Compound; Symmetry; Method; Result
La2GaSi; Pmc21; DFT (PBEsol); bulk modulus 64 GPa
Mg2Ni3Si; R-3m; DFT (PBEsol); density of states within about 0.2 eV of the Fermi level 0.392 states/eV per atom
Si2GeSn; Fmm2; WC; calculated band gap 0.00 eV
Rh2CdIn3; Fmmm; TPSS; calculated band gap 0.00 eV